DFT results

LaSeCl (F4̄3m)
functional: PBEsol+SOC
remark: doubtful
directionally averaged hole effective mass (harmonic mean): 0.867 m_0

SrSb2O4 (C2/m)
functional: rVV10
directionally averaged hole effective mass (harmonic mean): 1.579 m_0
arithmetic mean of the Voigt and Reuss shear moduli: 16.54 GPa
Hill Young's modulus E_H: 41.34 GPa
Poisson's ratio (Voigt–Reuss–Hill average): 0.250

HfSi₂Ge₃N₈ (C2/m)
functional: DFT-r2SCAN
directionally averaged hole effective mass (harmonic mean): 0.502 m_0
ΔE_mix vs. R3̄m Si₃Ge₃N₈ and R3̄m Hf₃Ge₃N₈: 115.6 meV atom⁻¹

Sc₂GaAlN₄ (P4/mmm)
functional: DFT-PBEsol
directionally averaged hole effective mass (harmonic mean): 0.261 m_0
arithmetic mean of the Voigt and Reuss shear moduli: 160.5 GPa
Hill Young's modulus E_H: 386.5 GPa
single-crystal elastic constant C11: 464.2 GPa
single-crystal elastic constant C12: 66.33 GPa

KIrSe₂ (R3m)
functional: DFT-r2SCAN
directionally averaged hole effective mass (harmonic mean): 0.970 m_0

LiAgZnGeTe₄ (I4̄)
functional: DFT-HSE06
directionally averaged hole effective mass (harmonic mean): 0.295 m_0
ΔE_mix vs. I4̄2m Li₂ZnGeTe₄ and I4̄2m Ag₂ZnGeTe₄: -2.253 meV atom⁻¹

ScVO4 (P2/c)
functional: DFT (LDA)
remark: doubtful
directionally averaged hole effective mass (harmonic mean): 1.370 m_0

MgAg₂ZrSe₄ (I4̄2m)
functional: LAK
directionally averaged hole effective mass (harmonic mean): 1.692 m_0

CsCdP (P6̄m2)
functional: v2-sregTM
directionally averaged hole effective mass (harmonic mean): 0.215 m_0

Y2In3Ga3N8 (P3m1)
functional: DFT (LDA)
directionally averaged hole effective mass (harmonic mean): 0.382 m_0

RbMg₄Sb₃ (R3̄m)
functional: DFT-r2SCAN
directionally averaged hole effective mass (harmonic mean): 0.310 m_0

CsRb₂RhF₆ (R3̄)
functional: DFT (LDA)
remark: doubtful
directionally averaged hole effective mass (harmonic mean): 8.634 m_0